{"compound": "hexagonal boron nitride", "system": "Be on the B site next to Be on the B site, at the measured lattice, charge 0, spin 1, about C1 symmetry, nucleus: B with 3 N at 1.44 to 1.46 Å, 3.97 Å from the atom with the most spin", "method": "r²SCAN on HSE06 geometries", "remark": "in a test radical the isotropic part was over 25% off the all-electron value", "isotropic ¹¹B hyperfine coupling constant [MHz]": -10.2, "¹¹B anisotropic hyperfine constant b (A∥ = a + 2b) [MHz]": 1.46}